Calculated properties

According to r²SCAN+rVV10, a substitutional selenium impurity at the oxygen site in alpha-molybdic anhydride (on the 4c site with 1 Mo neighbours at a mean 1.67 Å) has a nearest-neighbor Se-O distance (charge state +6) of 1.70 Å, a distance of the Se atom from the lattice site, charge +6 of 1.21 Å, a nearest-neighbor Se-O distance (charge state +4) of 1.80 Å, a distance of the Se atom from the lattice site, charge +4 of 0.59 Å, a nearest-neighbor Se-O distance (charge state +2) of 1.81 Å and a distance of the Se atom from the lattice site, charge +2 of 0.47 Å.
At the HSE06 level, a substitutional selenium impurity at the oxygen site in cubic strontium titanium trioxide (space group Pm3̄m) shows a nearest-neighbor Se-O distance (charge state +4) of 1.79 Å, a distance of the Se atom from the lattice site, charge +4 of 1.10 Å, a nearest-neighbor Se-O distance (charge state +2) of 1.84 Å, a distance of the Se atom from the lattice site, charge +2 of 0.13 Å, a nearest-neighbor Se-Ti distance (charge state 0) of 2.32 Å and a distance of the Se atom from the lattice site, charge 0 of 0.26 Å.